Calculated properties

Compound  Symmetry  Method  Remark  Result
AlVO4  C2/m  r²SCAN+rVV10  -  formation energy -2.9 eV/atom
rhombohedral HgIn  R-3m  r²SCAN+rVV10  -  net magnetic moment 0.0 μB/atom
rhombohedral SrHf3P4  R-3m  r²SCAN  -  formation energy -1.4 eV/atom
tetragonal BaAg2Bi2  I4/mmm  r²SCAN  -  root-mean-square Fermi velocity 6.98 10⁵ m/s; ratio of the middle to the lowest plasma frequency 2.5
trigonal Li3Hg3Nb2O4  P-3m1  r²SCAN  -  logarithmic mean energy of the phonons that couple in r2SCAN 4.6 meV; London penetration depth without defects in r2SCAN 55 nm; coherence length without defects in r2SCAN 3736 nm; product of λ and the phonons' mean square energy 55 meV²
hexagonal SrHgPb  P6_3mc  LDA  -  calculated band gap 0.0 eV
elpasolite Cs2NaInF6  -  r²SCAN  without LO-TO splitting  highest zone-center phonon frequency 479 cm-1
NaBO2  R-3c  r²SCAN  -  calculated band gap 4.9 eV
cubic Cs2LiInF6  Fm-3m  HSE06, on the structure from r²SCAN  -  electronic permittivity in HSE06 2.31
TlWB3O8  P1  GGA-PBEsol  -  volume 15 Å³/atom
rhombohedral Au5Sn  R32  phonons alone in PBEsol, at 300 K  -  mean free path of electrons at 300 K 10.2 nm
monoclinic Mg2Zn3Si4As9  C2  r²SCAN  -  energy above competing phases 63 meV/atom; cohesive energy 3.20 eV/atom; states at Fermi level 0.25 per eV per atom
rhombohedral Zr3Ta2C5  R-3m  r²SCAN  -  share of sunlight that a flat surface absorbs 49 %; plasmonic quality −ε1/ε2 at 450 nm 0.00; reflectance at 450 nm 38 %; contrast of the reflectance between polarisations at 450 nm 1 points
monoclinic NbWO2Br4  Cm  r²SCAN+rVV10  -  formation energy -1.5 eV/atom
cubic CsZn4As3  P-43m  r²SCAN  -  density 4.88 g/cm³; energy above competing phases 165 meV/atom; states at Fermi level 0.16 per eV per atom
antiperovskite SrPt3P  -  r²SCAN+rVV10  -  volume 18 Å³/atom
tetragonal CsNbN2  I-42d  r²SCAN+rVV10  -  volume 21 Å³/atom
Na2W2O7  Cmc21  HSE06  -  calculated least direct gap 3.84 eV
monoclinic NaAgSc2S4  C2/m  r²SCAN  -  net magnetic moment 0.0 μB/atom
orthorhombic germyl chloride  Cmc2_1  BSE on r²SCAN  -  depth of the Cl K edge's first peak under the conduction band by the Bethe-Salpeter equation 3.2 eV
monoclinic Hg2Br  C2/m  r²SCAN+rVV10  -  density 8.46 g/cm³; energy above competing phases 61 meV/atom; cohesive energy 1.26 eV/atom
Ga3TaSi2N4  P-6m2  r²SCAN+rVV10  -  volume 13 Å³/atom
Nb10O23I4  Cmm2  r²SCAN+rVV10  -  energy above competing phases 28 meV/atom; cohesive energy 6.36 eV/atom
orthorhombic Ba2BiSbAs  Imm2  r²SCAN  -  formation energy -1.0 eV/atom